Computed values

Within r²SCAN's bands fitted to HSE06's (with spin-orbit coupling), altaite (lead(II) telluride) (temperature: 600, bands: hse06, carriers: holes, doping: 19) is found to have a band-gap energy of the bands employed, from HSE06 with spin-orbit coupling (SOC) of 0.20 eV.
AgScTe2 [P6_3mc] (temperature: 900, bands: hse06, carriers: electrons, doping: 19) was studied in r²SCAN's bands fitted to HSE06's (with spin-orbit coupling), where its band-gap energy of the bands employed, from HSE06 with spin-orbit coupling (SOC) equals 0.82 eV.
CdGe6Te7 [R3m] was studied in r²SCAN's bands fitted to HSE06's (with spin-orbit coupling), where its band-gap energy of the bands employed, from HSE06 with spin-orbit coupling (SOC) equals 0.82 eV.
Within r²SCAN's bands fitted to HSE06's (with spin-orbit coupling), Y3AgCuAuTe6 [Cm] is found to have a band-gap energy of the bands employed, from HSE06 with spin-orbit coupling (SOC) of 0.61 eV.
MgCd3Sb8 [C222] (temperature: 600, bands: hse06, carriers: holes, doping: 19) was studied in r²SCAN's bands fitted to HSE06's (with spin-orbit coupling), where its band-gap energy of the bands employed, from HSE06 with spin-orbit coupling (SOC) equals 0.61 eV.
Within r²SCAN's bands fitted to HSE06's (with spin-orbit coupling), ScInS2 [R-3m] (temperature: 600, bands: hse06, carriers: holes, doping: 19) is found to have a band-gap energy of the bands employed, from HSE06 with spin-orbit coupling (SOC) of 0.82 eV.
Hf2IrCuSn2 [I-42d] (temperature: 600, bands: hse06, carriers: electrons, doping: 19) was studied in r²SCAN's bands fitted to HSE06's (with spin-orbit coupling), where its band-gap energy of the bands employed, from HSE06 with spin-orbit coupling (SOC) equals 0.27 eV.
ZnSb2 [Pna2_1] (temperature: 900, bands: hse06, carriers: electrons, doping: 19) was studied in r²SCAN's bands fitted to HSE06's (with spin-orbit coupling), where its band-gap energy of the bands employed, from HSE06 with spin-orbit coupling (SOC) equals 1.16 eV.
MgNb2Co3Sb3 [Imm2] (temperature: 600, bands: hse06, carriers: holes, doping: 19) was studied in r²SCAN's bands fitted to HSE06's (with spin-orbit coupling), where its band-gap energy of the bands employed, from HSE06 with spin-orbit coupling (SOC) equals 1.23 eV.
Within r²SCAN's bands fitted to HSE06's (with spin-orbit coupling), RhAsSe [P2_13] (temperature: 600, bands: hse06, carriers: electrons, doping: 19) is found to have a band-gap energy of the bands employed, from HSE06 with spin-orbit coupling (SOC) of 1.47 eV.
HgZnTe2 [I-42d] (temperature: 900, bands: hse06, carriers: holes, doping: 19) was studied in r²SCAN's bands fitted to HSE06's (with spin-orbit coupling), where its band-gap energy of the bands employed, from HSE06 with spin-orbit coupling (SOC) equals 0.71 eV.
Within r²SCAN's bands fitted to HSE06's (with spin-orbit coupling), LiGa6Si [R-3m] (temperature: 900, bands: hse06, carriers: holes, doping: 19) is found to have a band-gap energy of the bands employed, from HSE06 with spin-orbit coupling (SOC) of 0.52 eV.
Within r²SCAN's bands fitted to HSE06's (with spin-orbit coupling), CrZr6I12 [R-3] (temperature: 900, bands: hse06, carriers: holes, doping: 19) is found to have a band-gap energy of the bands employed, from HSE06 with spin-orbit coupling (SOC) of 1.62 eV.
disilicon tritelluride (Si2Te3) [C2/m] (temperature: 900, bands: hse06, carriers: electrons, doping: 19) was studied in r²SCAN's bands fitted to HSE06's (with spin-orbit coupling), where its band-gap energy of the bands employed, from HSE06 with spin-orbit coupling (SOC) equals 2.28 eV.
IrSbAs [P2_1/c] (temperature: 600, bands: hse06, carriers: holes, doping: 19) was studied in r²SCAN's bands fitted to HSE06's (with spin-orbit coupling), where its band-gap energy of the bands employed, from HSE06 with spin-orbit coupling (SOC) equals 1.26 eV.
AgCu2VSe4 [P-42m] (temperature: 600, bands: hse06, carriers: holes, doping: 19) was studied in r²SCAN's bands fitted to HSE06's (with spin-orbit coupling), where its band-gap energy of the bands employed, from HSE06 with spin-orbit coupling (SOC) equals 1.59 eV.
Within r²SCAN's bands fitted to HSE06's (with spin-orbit coupling), Cu2AgSnP7 [P2_1/m] (temperature: 600, bands: hse06, carriers: electrons, doping: 19) is found to have a band-gap energy of the bands employed, from HSE06 with spin-orbit coupling (SOC) of 1.13 eV.
Within r²SCAN's bands fitted to HSE06's (with spin-orbit coupling), KNaGa2Sb8 [Pmn2_1] (temperature: 600, bands: hse06, carriers: electrons, doping: 19) is found to have a band-gap energy of the bands employed, from HSE06 with spin-orbit coupling (SOC) of 0.68 eV.
Cs2NaPt3RhTe6 [R-3m] (temperature: 300, bands: hse06, carriers: holes, doping: 19) was studied in r²SCAN's bands fitted to HSE06's (with spin-orbit coupling), where its band-gap energy of the bands employed, from HSE06 with spin-orbit coupling (SOC) equals 1.02 eV.
Within r²SCAN's bands fitted to HSE06's (with spin-orbit coupling), AgAuAs2Te2 [P2_1/c] (temperature: 600, bands: hse06, carriers: holes, doping: 19) is found to have a band-gap energy of the bands employed, from HSE06 with spin-orbit coupling (SOC) of 0.82 eV.
lead hexaselenohypodiphosphate (Pb2P2Se6) [R-3] (temperature: 600, bands: hse06, carriers: holes, doping: 19) was studied in r²SCAN's bands fitted to HSE06's (with spin-orbit coupling), where its band-gap energy of the bands employed, from HSE06 with spin-orbit coupling (SOC) equals 1.79 eV.
Within r²SCAN's bands fitted to HSE06's (with spin-orbit coupling), Se8S [P2/c] (temperature: 600, bands: hse06, carriers: holes, doping: 19) is found to have a band-gap energy of the bands employed, from HSE06 with spin-orbit coupling (SOC) of 1.55 eV.
Ga4SnSb2Se [I-42m] was studied in r²SCAN's bands fitted to HSE06's (with spin-orbit coupling), where its band-gap energy of the bands employed, from HSE06 with spin-orbit coupling (SOC) equals 0.59 eV.
Sr2SbI [R-3m] (temperature: 900, bands: hse06, carriers: electrons, doping: 19) was studied in r²SCAN's bands fitted to HSE06's (with spin-orbit coupling), where its band-gap energy of the bands employed, from HSE06 with spin-orbit coupling (SOC) equals 1.52 eV.